Calculated properties

Sc-Ag-Zn compound Sc3Ag2Zn9 in Immm | r2SCAN meta-GGA | partial DOS of Sc 3d states at E_F per eV and Sc atom 1.30 | partial DOS of Ag 4d states at E_F per eV and Ag atom 0.049 | partial DOS of Zn 3d states at E_F per eV and Zn atom 0.009
potassium neptunium bromide (KNpBr6) in C2/m | r²SCAN+rVV10 | distance between the nearest neptunium and bromine atoms 2.67 Å | distance between the nearest potassium and bromine atoms 3.25 Å
thallium aluminum selenide (Tl5Al3Se8) in P-42m | r²SCAN+rVV10 | average Bader charge of Tl 0.61 e | average Bader charge of Al 2.21 e | average Bader charge of Se -1.21 e
lutetium titanium oxide (LuTiO3) in Pnma | r²SCAN+U | B/G 2.53 | longitudinal speed of sound 6.03 km s⁻¹ | sound velocity v_T (shear mode) 3.07 km s⁻¹ | average sound speed v_avg 3.44 km s⁻¹ | Debye temp. 456 K | amorphous limit of the lattice thermal conductivity 1.3 W m-1 K-1
Pu-Rh-Al compound Pu2Rh3Al in R-3m | r2SCAN meta-GGA | EFG tensor eigenvalue V_zz for Rh 13.6 ×10²¹ V/m² | electric field gradient asymmetry η at the rhodium nucleus 0.73 | EFG tensor eigenvalue V_zz for Al -2.73 ×10²¹ V/m² | electric field gradient asymmetry η at the aluminum nucleus 0.09 | absolute value of eQV_zz/h at the aluminum nucleus 9.67 MHz | highest-frequency Al NQR line 2.90 MHz
Ba2ZnSbTe5 in Cmc2_1 | r²SCAN+rVV10 | density of electronic states at ε_F 0.22 per eV per atom
rubidium cadmium antimonide (RbCdSb) in P4/nmm | r²SCAN+rVV10 | calculated energy band gap 0.0 eV
SrCa2SnO in P4/mmm | r2SCAN meta-GGA | CIELAB lightness 65 | CIELAB a* (+ red, − green) 1 | b* -2 | CIELAB chroma C* 2
Ca2Pt2InGe3 in Cm | r2SCAN meta-GGA | imaginary dielectric function ε_2 (interband only) at 3 eV 12 | imaginary dielectric function ε_2 (interband only) at 5 eV 8.5
ordered Ag3In0.5Ga0.5 in P4/mmm | r2SCAN meta-GGA | heat of formation 0.0 eV atom⁻¹
ZrTiS6 in Pm | HSE06 hybrid DFT | calculated energy band gap 1.5 eV
Ba2CdSi2O7 in P-42_1m | r2SCAN meta-GGA | EFG tensor eigenvalue V_zz for Ba -9.02 ×10²¹ V/m² | electric field gradient asymmetry η at the barium nucleus 0.01 | absolute value of eQV_zz/h at the barium nucleus 51.5 MHz | highest-frequency Ba NQR line 25.7 MHz | EFG tensor eigenvalue V_zz for Cd 10.1 ×10²¹ V/m² | electric field gradient asymmetry η at the cadmium nucleus 0.00
K6O2BrCl in Cmmm | r²SCAN+rVV10 shifted to the HSE06 gap | calculated energy difference ΔE (absorption onset minus band gap) 0.06 eV | photon energy at which the direct absorption coefficient reaches 10 μm⁻¹ 5.26 eV | linear absorption coefficient (direct transitions, 589 nm) 0.00 per μm | η_max of an ideal 0.5 μm thick solar cell (direct transitions only) 13.8 %
Ta-W compound Ta5W3 in Cmmm | r2SCAN meta-GGA | distance between the nearest tantalum and tungsten atoms 2.80 Å | first-neighbor distance r(Ta–Ta) 2.81 Å
rubidium plutonium hafnium sulfide (Rb3Pu2HfS6) in C2/m | r²SCAN+rVV10 | average volume per atom 27 Å3/atom
NaClO4 in Pnma | r2SCAN meta-GGA | average Bader volume of Na 9.3 Å^3 | average Bader volume of Cl 5.0 Å^3 | average Bader volume of O 15.5 Å^3
Sr-Pd-Pt-Ga compound Sr2PdPt3Ga4 in P-4m2 | r2SCAN meta-GGA | second-order elastic constant C11 141 GPa | second-order elastic constant C12 68.5 GPa | second-order elastic constant C13 93.9 GPa | second-order elastic constant C33 132 GPa | second-order elastic constant C44 35.1 GPa | second-order elastic constant C66 4.4 GPa
calcium nickel iridium germanide (Ca2NiIr4Ge3) in P-4m2, recoil-free γ-ray resonance absorption by iridium-193 | r2SCAN meta-GGA | mean isomer shift δ with respect to metallic iridium 0.16 mm/s
Sr-Pd-Zn compound Sr3Pd7Zn2 in R-3m | r2SCAN meta-GGA | n(Pd 4d) per atom summed over filled states 9.6 | Pd 4d-band center vs. E_F (occupied states) -2.77 eV | n(Zn 3d) per atom summed over filled states 10 | Zn 3d-band center vs. E_F (occupied states) -7.35 eV
calcium aluminum tungsten oxide (Ca4Al6WO16) in I-4 | r²SCAN shifted to the HSE06 gap | photon energy at which the direct absorption coefficient reaches 1 μm⁻¹ 6.24 eV | calculated energy difference ΔE (absorption onset minus band gap) 0.54 eV | photon energy at which the direct absorption coefficient reaches 10 μm⁻¹ 6.84 eV | linear absorption coefficient (direct transitions, 589 nm) 0.00 per μm | η_max of an ideal 0.5 μm thick solar cell (direct transitions only) 0.0 %
gold bismuth arsenide (AuBiAs2) in C2/m | r2SCAN meta-GGA | average volume per atom 24 Å3/atom
Zr-Ni-Pd-Al compound ZrNiPdAl in P6_3mc | r2SCAN meta-GGA | real part of the relative permittivity at 633 nm 8.7 | imaginary relative permittivity (2nk) at 633 nm 12
Ho2CuB4O10 in P2_1/c | r2SCAN meta-GGA (remark: 4f levels left out) | distance to the convex hull 1 meV per atom | ρ 6.49 g/cm3 | total mag. moment w/o 4f contribution 1 μB per formula unit
La2Co2Sn2C in C2/m | r2SCAN meta-GGA | average interband ε₂ between 800 and 2500 nm 22
nickel aluminum antimonide (Ni15Al4Sb) in P4/mmm | r2SCAN meta-GGA (remark: metallic, and in good metals electrons carry most of the heat) | B/G 1.99 | longitudinal speed of sound 6.38 km s⁻¹ | sound velocity v_T (shear mode) 3.50 km s⁻¹ | average sound speed v_avg 3.90 km s⁻¹ | Debye temp. 518 K | amorphous limit of the lattice thermal conductivity 1.5 W m-1 K-1
lithium scandium aluminum selenide (Li4Sc3AlSe8) in R-3m | r2SCAN meta-GGA | average volume per atom 20 Å3/atom
La-Pd-Ag compound La2PdAg3 in Pmm2 | r2SCAN meta-GGA | EFG tensor eigenvalue V_zz for Pd 9.03 ×10²¹ V/m² | electric field gradient asymmetry η at the palladium nucleus 0.69 | absolute value of eQV_zz/h at the palladium nucleus 144 MHz | highest-frequency Pd NQR line 40.1 MHz
beta-bismuth triborate | r²SCAN shifted to the HSE06 gap with spin–orbit coupling | photon energy at which the direct absorption coefficient reaches 1 μm⁻¹ 4.79 eV | calculated energy difference ΔE (absorption onset minus band gap) 0.19 eV | photon energy at which the direct absorption coefficient reaches 10 μm⁻¹ 5.04 eV | linear absorption coefficient (direct transitions, 589 nm) 0.00 per μm | η_max of an ideal 0.5 μm thick solar cell (direct transitions only) 0.0 %
Nb-Fe-Ir compound NbFe4Ir in F-43m | r2SCAN meta-GGA | second-order elastic constant C11 297 GPa | second-order elastic constant C12 154 GPa | second-order elastic constant C44 112 GPa
Y2Pd5Zn2In in P4/mbm | r2SCAN meta-GGA | intensity reflection coefficient at 450 nm 47 % | intensity reflection coefficient at 550 nm 60 % | intensity reflection coefficient at 633 nm 63 % | intensity reflection coefficient at 650 nm 64 %
GdDyZn2As2O2 in P4mm | r2SCAN meta-GGA | average volume per atom 17 Å3/atom
scandium copper carbide (Sc3CuC4) in Immm | r2SCAN meta-GGA | average volume per atom 11 Å3/atom